DFT results

r2SCAN meta-GGA gives tetragonal W2Al5 (P4/mbm) an a of 9.133 Å, a cell parameter along the c axis of 2.722 Å, a mass per unit volume of 7.352 g/cm^3, an average nearest-neighbor distance of 2.692 Å and a separation of the closest pair of atoms of 2.687 Å.
HSE06 hybrid DFT predicts that a N atom occupying an O lattice site (site 4 of 4) in monoclinic LiInW2O8 (C2/c) (1-in-32 replacement) has an a of 9.627 Å, a length of lattice vector b of 11.73 Å, a cell parameter along the c axis of 4.945 Å, an average distance from the impurity site to the 3 nearest atoms of 2.052 Å and a change in cell volume per atom of 0.187 %.
DFT (PBEsol) predicts that a Nb atom occupying a Mo lattice site in tetragonal VMoO5 (P4/n) (1-in-4 replacement) has an a of 6.586 Å, a cell parameter along the c axis of 4.457 Å, an average distance from the impurity site to the 4 nearest atoms of 1.840 Å and a change in cell volume per atom of 0.805 %.
r2SCAN meta-GGA gives ScZrS (P4/nmm) an a of 3.630 Å and a cell parameter along the c axis of 9.220 Å.